Calculated properties

When an O atom (bonded to 3 Ga; 3.88 Å from the defect) at interstitial H (charge +1; as a hydroxyl; nearest metals Zn at 2.3 Å, Ga at 2.3 Å, Zn at 2.8 Å, Ga at 2.9 Å and Ga at 3.0 Å) in amorphous phase of In-Ga-Zn-O with 1:3:2 cation stoichiometry is calculated with r2SCAN meta-GGA (remark: such values missed their lab check; a learned potential made the glass; includes a lasting rearrangement of the glass), the quadrupole coupling C_Q of ¹⁷O is 4.63 MHz and the field-gradient asymmetry η is 0.49.

When OH⁻-mediated Si–O bond scission in aqueous Si(OH)3-OSn(OH)3 (a molecular model of tin silicate) (1 M etchant, 3 more waters treated explicitly, associative channel) is calculated with PBE0-D3(BJ)/SMD//B3LYP-D4 (remark: this method missed its lab check; the change with temperature is unreliable; the metal has fewer neighbors than in many solids, so may react far more easily than its film; the metal may hold too few waters; forms with a further bridge, which can be much lower, were left out), the log10 of the Eyring rate per bond in s⁻¹ (80 °C, 1 mol/L of etchant) is 1.6.

When a hydroxyl's O at interstitial H (charge +1) in amorphous phase of In-Ga-Zn-O with 3:1:2 cation stoichiometry is calculated with r²SCAN with half a core hole (remark: such values missed their lab check; a learned potential made the glass; some sites aren't minima in HSE06; some sites include a lasting rearrangement of the glass), the shift of the onset of the O K-edge absorption (relative to the same atom without the defect, mean over the 3 sites where it's bonded to 2 In) is 2.06 eV, the shift of the onset of the O K-edge absorption (relative to the same atom without the defect, mean over the 9 sites where it's bonded to 2 In and 1 Zn) is 2.14 eV, the shift of the onset of the O K-edge absorption (relative to the same atom without the defect, mean over the 6 sites where it's bonded to 3 In) is 2.15 eV, the shift of the centroid of the O K-edge absorption (relative to the same atom without the defect, mean over 29 sites) is 1.45 eV, the shift of the centroid of the O K-edge absorption (relative to the same atom without the defect, lowest of 29 sites) is 1.08 eV and the shift of the centroid of the O K-edge absorption (relative to the same atom without the defect, highest of 29 sites) is 1.92 eV.

We ran B3LYP-D4/C-PCM on the first transition state in the aqueous cleavage of the Si-O bond of SiF3-OSn(OH)3 (a cluster model of a silicate of Sn) by HF with H3O⁺ (3 further explicit waters, etchant at 1 mol/L, its parts already together, associative path; at this point: Si-F forms and H transfer) and found that its Si-O distance (bond to the leaving group) is 1.582 Å, its magnitude of the imaginary frequency is 287 cm-1, its Si-F distance (forming bond) is 2.267 Å and its angle between the forming bond and the bond to the leaving group is 85 degrees.

When Zn on Ge's site in rutile GeO2 (P42/mnm) (net spin 1 μB at charge -1 and 0 μB at charge -2) is calculated with r²SCAN + one-dimensional multiphonon theory with HSE06 coupling (remark: from an extrapolated curve; other routes probably dominate; such values missed their lab check badly, and real capture can be far faster), the direct multiphonon capture cross-section at 300 K (hole capture at charge -2) is 7.4e-22 cm².

When Ge on Zr's site in monoclinic ZrO2 (P21/c) (neutral) is calculated with DFT (PBEsol), the on-site force constant of Ge (softest direction) is 14.9 eV/Å², the on-site force constant of Ge (intermediate direction) is 19.2 eV/Å² and the on-site force constant of Ge (stiffest direction) is 23.0 eV/Å².

We ran r2SCAN meta-GGA on GaN (space group P63mc) doped with 2.7×10²¹ cm⁻³ Ti (6.25% of the Ga sublattice) (periodic neutral dopants, r2SCAN lattice of the undoped material, dopant site symmetry m, SOC not included) (remark: not checked against measurements; another form is close in energy, and other methods may prefer it; dopant states pin the Fermi level, so the carrier count is an estimate) and found that its Fermi level above the conduction band edge (undoped host with as many electrons in rigid bands) is 0.644 eV and its density of states at the Fermi level (undoped host with as many electrons in rigid bands) is 8e+20 per eV per cm³.

We ran TASK on a V_O defect in the vicinity of the interface between HfO2 and the Ga-terminated (001) surface of GaAs (3.5 Å into the amorphous HfO2 from interface 2, the lower cation-terminated (001) face of GaAs against HfO2, at a site bonded to 2 Hf) (remark: one site in one model; one charge is only metastable; includes a wider rearrangement of the stack; the defect moves or rebonds away from this site; a lower structure may be missing; the same calculation in HSE06 missed its lab check) and found that its transition level above valence band of GaAs (+2/+1) is 2.72 eV.

We ran transition-state theory with Eckart tunneling on PW6B95-D3(BJ)//ωB97X-D3(BJ) on the gas-phase protolysis TaI5 + (CH3)3CNH2 → Ta((CH3)3CNH)I4 + HI (remark: the same calculation in ωB97M-V missed its lab check on rates) and found that its log10 of the rate constant in cm³ molecule⁻¹ s⁻¹ (100 °C, high-pressure limit) is -20.7, its log10 of the rate constant in cm³ molecule⁻¹ s⁻¹ (200 °C, high-pressure limit) is -19.7, its log10 of the rate constant in cm³ molecule⁻¹ s⁻¹ (300 °C, high-pressure limit) is -19.0 and its log10 of the rate constant in cm³ molecule⁻¹ s⁻¹ (400 °C, high-pressure limit) is -18.4.

We ran r²SCAN+rVV10 on initially bare amorphous Al2O3, after adsorbing 2.7 HBr per nm² (1.11 nm² cell) (remark: a rebuilt layer, which a real surface needn't reach; one patch of a glass that a learned potential made) and found that its highest occupied level of the slab's upper half (relative to vacuum) is -7.50 eV and its lowest unoccupied level of the slab's upper half (relative to vacuum) is -2.99 eV.

When the point defect Ir_C in 4H-SiC (P6_3mc, No. 186) (4H crystal with 1E20 cm-3 defects of charge -1, Ir sitting off the k-type C lattice site, carrier-phonon scattering omitted, orientation-averaged) is calculated with PBEsol (partly with r²SCAN force constants) + T-matrix and Boltzmann transport (remark: the same calculation in r2SCAN missed its lab check on dopants that give free carriers; the defect's scattering is probably a little low; from a small supercell, whose images affect the defect strongly), the lattice thermal conductivity at 300 K (free paths limited by boundaries to 20 nm) is 22.5 W/(m K), the lattice thermal conductivity at 300 K (free paths limited by boundaries to 100 nm) is 43.0 W/(m K) and the lattice thermal conductivity at 300 K (free paths limited by boundaries to 1000 nm) is 61.5 W/(m K).

We ran DFT (PBEsol) on the band of the Si-O stretch of OH bonded to Si (mixed with the motion of the slab's own bonds; bend of OH bonded to Si; 2 modes per cell) at the reacting site before the step O-SiMe3* + GaMe3 → O-GaMe2* + SiMe4 (earlier: SiMe3(NMe2) binds at O-H and loses NMe2 as HNMe2) on OH-terminated α-cristobalite SiO2(101) with 4.9 single Si-OH groups per nm² (simulation cell of 1.6 nm²) (remark: such values missed their lab check in r2SCAN+rVV10) and found that its harmonic wavenumber (intensity-weighted mean) is 954 cm-1.

We ran HSE06 hybrid DFT on an As vacancy near the interface of pseudomorphic Al0.25Ga0.75As on GaAs(001) (3.5 Å into the GaAs from interface 1, at a site bonded to 4 Ga) (remark: one site in one model; the defect moves or rebonds away from this site; this method missed its lab check) and found that its isotropic Ga-69 hyperfine coupling of the atom with the most spin (charge state -2) is -153.0 MHz.

We ran HSE06 hybrid DFT on a Ge DB backed by three Ge atoms near the Ge(001)/HfO2 interface (0.7 Å into the Ge from interface 2, the lower (001) face of Ge against HfO2, total charge 0, reaction: Ge• + H2 → Ge-H + H) (remark: one path at one site in one model; an end point may not be fully relaxed; may include a change elsewhere in the stack; not checked against measurements) and found that its reaction energy from separated reactants to separated products is 1.42 eV.

When the point defect Cd_Fe in bcc Fe (Im-3m, No. 229) is calculated with RPBE (remark: this method missed its lab check), the isotropic principal value of the elastic dipole (positive if it expands the crystal) is 12.8 eV.

We ran binary-encounter-Bethe (BEB) theory on G0W0 levels//ωB97X-D3(BJ) on gaseous Zn(CH2SiMe3)Cl (name: chloro(trimethylsilylmethyl)zinc) (remark: not checked against measurements) and found that its electron-impact ionization rate coefficient (Maxwellian electrons, kT = 2 eV) is 4.5e-16 m³/s, its electron-impact ionization rate coefficient (Maxwellian electrons, kT = 3 eV) is 4.1e-15 m³/s, its electron-impact ionization rate coefficient (Maxwellian electrons, kT = 5 eV) is 2.9e-14 m³/s and its electron-impact ionization rate coefficient (Maxwellian electrons, kT = 10 eV) is 1.5e-13 m³/s.

When the gas-phase ligand transfer Sn(N(CH3)2)4 + Al(CH3)3 -> Sn(N(CH3)2)3(CH3) + Al(N(CH3)2)(CH3)2 is calculated with ωB97M-V//ωB97X-D3(BJ) (remark: not checked against measurements), the activation enthalpy at 298 K (from separated reactants, singlet path) is -62.1 kJ/mol.

When gaseous ScH(OMe)2 (name: hydridodimethoxoscandium) is calculated with binary-encounter-Bethe (BEB) theory on G0W0 levels//ωB97X-D3(BJ) (remark: not checked against measurements), the peak total electron-impact ionization cross section is 14.2 Å² and the electron energy at the peak of the ionization cross section is 78 eV.

When the second saddle point on the aqueous H2O2 oxidation pathway of the Si-Ge bond of Si(OH)3-Ge(SiH3)3, a cluster model of SiGe (3 further explicit waters, etchant at 1 mol/L, multistep oxidation; at this point: Ge-O forms, Si-Ge breaks, O-O breaks and 2 H transfers) is calculated with B3LYP-D4/C-PCM, the Si-Ge distance (bond to the leaving group) is 2.606 Å and the magnitude of the imaginary frequency is 302 cm-1.

We ran RPBE on r²SCAN geometries on Ag on N's site in TiTaN2 (I41/amd) (an ordered alloy) (remark: not checked against measurements) and found that its solution energy (against bulk Ag and N2) is 7.40 eV.

We ran ωB97M-V without VV10//ωB97X-D3(BJ) on gaseous TeH(hmds) (name: (bis(trimethylsilyl)amido)hydridotellurium) (remark: not checked against measurements) and found that its mean static electronic polarizability is 25.0 Å³.

When an H atom (of a hydroxyl; nearest O at 0.970 and 2.35 Å; its O has Ga at 2.01 Å (which has 4 O), Ga at 2.01 Å (3 O)) at interstitial H (charge -1; as a hydroxyl; nearest metals Ga at 2.4 Å, Ga at 2.5 Å, Ga at 2.6 Å, Ga at 3.1 Å and Ga at 3.2 Å) in amorphous Ga-Zn oxide (Ga:Zn = 5:1) is calculated with HSE06 on r²SCAN geometries (remark: such values missed their lab check, which had only other elements; a learned potential made the glass; metals trap two of the electrons; includes a lasting rearrangement of the glass), the quadrupole coupling C_Q of ²H is 0.291 MHz and the field-gradient asymmetry η is 0.04.

We ran PBEsol ΔSCF on r²SCAN geometries on the N_As–Sn_Ga center in GaAs (charge -1, atom: Ga with 1 N at 1.93 Å and 3 As at 2.45 to 2.55 Å, 1.9 Å from the defect) (remark: such values missed their lab check, which had only other elements; one k-point can split like atoms by about 0.3 eV) and found that its core-level Ga 2p binding-energy shift (relative to the perfect crystal) is -0.24 eV.

When a Zn atom (bonded to 4 O; 1.97 Å from the defect) at an O vacancy (charge 0; the missing O was bonded to 1 In and 2 Zn; nearest metals Zn at 1.9 Å, Zn at 2.0 Å, Ga at 2.7 Å, In at 2.7 Å and Zn at 3.5 Å) in amorphous phase of In-Ga-Zn-O with 1:1:2 cation stoichiometry is calculated with HSE06 on r²SCAN geometries (remark: such values missed their lab check; a learned potential made the glass), the quadrupole coupling C_Q of ⁶⁷Zn is 21.3 MHz.